When P on Si's site in zinc-blende GeSi (space group F-43m) (ordered model, charge +1) is calculated with HSE06, the phosphorus–germanium distance for the 4 closest germanium neighbors is 2.41 Å and the stretching force constant between phosphorus and each of its 4 nearest germanium atoms is 5.7 eV/Å².